Pt3Au in Pm-3m by DFT-LDA -> density of states within about 0.2 eV of the Fermi energy 1.033 states/eV per atom, average electron speed at the Fermi level 4.073 10⁵ m/s
elemental bismuth in Pnma, at 2 gigapascals by r²SCAN (remark: doubtful) -> density of states within about 0.2 eV of the Fermi energy 0.368 states/eV per atom
NbIrCo6 in P4/mmm by GGA-PBEsol -> density of states within about 0.2 eV of the Fermi energy 1.405 states/eV per atom, near-E_F spin polarization 10.10 %, max. atomic spin moment m_s 1.005 Bohr magnetons, orbital magnetic moment μ_L of the most magnetic species 0.046 Bohr magnetons
Pt3Al in Pm-3m, under biaxial strain of +0.8% in the (110) plane by r²SCAN -> density of states within about 0.2 eV of the Fermi energy 0.661 states/eV per atom, average electron speed at the Fermi level 3.972 10⁵ m/s, energy difference ΔE with respect to the unstrained lattice 2.538 meV per atom, average of the two in-plane principal stresses (tension taken as positive) 3.320 GPa
MoIrCo in P21/m by r²SCAN -> density of states within about 0.2 eV of the Fermi energy 0.838 states/eV per atom
1T-titanium(IV) selenide, +1.5% [11-20] uniaxial strain by r2SCAN+D3(BJ) -> density of states within about 0.2 eV of the Fermi energy 0.215 states/eV per atom, average electron speed at the Fermi level 3.074 10⁵ m/s, energy difference ΔE with respect to the unstrained lattice 1.583 meV per atom, longitudinal stress in uniaxial tension (+) or compression (−) 1.629 GPa
Pu2Rh2In in P4/mbm, shear strain of +3% between the [110] and [001] directions by GGA-PBEsol -> density of states within about 0.2 eV of the Fermi energy 2.704 states/eV per atom, near-E_F spin polarization 82.60 %, max. atomic spin moment m_s 4.570 Bohr magnetons, energy difference ΔE with respect to the unstrained lattice 1.858 meV per atom, shear stress τ 1.004 GPa
ScV2Al4 in I4/mmm, at 8 gigapascals by DFT-LDA -> density of states within about 0.2 eV of the Fermi energy 0.526 states/eV per atom